Calculated properties

At the r²SCAN level, BaV2O6 (C2/m) (remark: elastically unstable) shows a density of 3.68 g/cm^3.
According to r²SCAN, Ga2VTa2 (P4/mbm, #127) has a first-neighbor distance r(Ga–Ga) of 2.43 angstrom, a minimum tantalum–gallium bond distance d_min of 2.56 angstrom and a minimum vanadium–gallium bond distance d_min of 2.61 angstrom.
According to r2SCAN+rVV10, La4SiSbS2 (P2/m, #10) has a cell volume per atom of 29.1 Å^3/atom.
According to r²SCAN, BiBa3Sb2O9 (P-3m1, #164) has an interband contribution to ε2 at 3 eV of 1.4 and an interband contribution to ε2 at 5 eV of 2.8.
According to r2SCAN+rVV10, AgCsH2Cl4 (I222, #23) has an electron effective mass m* of 0.50 m₀.
At the r2SCAN+rVV10 level, GaGeI3 (Cmcm, #63) shows an energy separation ΔE to the next valence band of 0.26 eV.
According to r²SCAN, Rh4Sb3As (Pm) has a perceptual lightness L* of 76, a CIELAB red-green coordinate a* of 0.00, a colour coordinate b* of 5 and a chroma in the CIE L*a*b* colour space of 5.
At the r²SCAN level, Nb2SnAgS4 (P-3m1, #164) shows an occupation n_4d per Nb atom of 4.2, an occupied Nb 4d band centre relative to EF of -3.13 eV, an occupation n_3p per S atom of 4.5 and an occupied S 3p band centre relative to EF of -4.07 eV.